Simulation summary

When an In atom (bonded to 5 O; to 6 O without the defect; 3.62 Å from the defect) at an O vacancy (charge 0; the missing O was bonded to 1 In and 2 Ga; nearest metals Ga at 2.0 Å, In at 2.1 Å, Ga at 2.3 Å, In at 2.4 Å and In at 3.2 Å) in amorphous In-Ga-O with In:Ga = 2:1 is calculated with LAK on r2SCAN geometries (remark: such values missed their lab check, which had only other elements; a learned potential made the glass), the quadrupole coupling C_Q of ¹¹⁵In is 305 MHz.
We ran HSE06 on r2SCAN geometries on an In atom (bonded to 5 O; 3.94 Å from the defect) at an O vacancy (charge 0; the missing O was bonded to 1 In and 2 Ga; nearest metals In at 1.6 Å, Ga at 1.7 Å, Ga at 2.1 Å, Ga at 3.5 Å and Ga at 3.7 Å) in amorphous In-Ga-Zn oxide (In:Ga:Zn = 1:2:1) (remark: such values missed their lab check, which had only other elements; a learned potential made the glass; the sign means little, as η is near 1) and found that its quadrupole coupling C_Q of ¹¹⁵In is 293 MHz.
We ran LAK on r2SCAN geometries on an In atom (bonded to 6 O; 3.62 Å from the defect) at interstitial H (charge -1; as a hydroxyl; nearest metals Ga at 2.3 Å, Ga at 2.4 Å, Ga at 2.7 Å, Zn at 2.7 Å and Zn at 2.7 Å) in amorphous form of InGaZnO4 (remark: such values missed their lab check, which had only other elements; a learned potential made the glass; the structure isn't a minimum in HSE06; it may ionize in a larger cell; metals trap two of the electrons, and in HSE06 such forms are almost never as stable as charge +1; includes a lasting rearrangement of the glass) and found that its quadrupole coupling C_Q of ¹¹⁵In is -183 MHz.
We ran r2SCAN meta-GGA on an In atom (bonded to 5 O; to 6 O without the defect; 1.69 Å from the defect) at an O vacancy (charge 0; the missing O was bonded to 2 In and 1 Zn; nearest metals In at 1.7 Å, Zn at 1.8 Å, In at 1.9 Å, In at 3.3 Å and Zn at 3.3 Å) in amorphous 3:1:1 indium-gallium-zinc oxide (remark: such values missed their lab check, which had only other elements; a learned potential made the glass; it may ionize in a larger cell; includes a lasting rearrangement of the glass) and found that its quadrupole coupling C_Q of ¹¹⁵In is 236 MHz and its field-gradient asymmetry η is 0.25.